Simulation summary

* RhNbO<sub>4</sub> (Cmmm): r2SCAN meta-GGA avg. Bader vol. (Rh) 11.6 Å3, avg. Bader vol. (Nb) 9.2 Å3, avg. Bader vol. (O) 11.5 Å3
* WMo<sub>2</sub>Ga<sub>8</sub> (C2/m): r2SCAN meta-GGA avg. Bader vol. (W) 17.9 Å3, avg. Bader vol. (Mo) 16.9 Å3, avg. Bader vol. (Ga) 14.2 Å3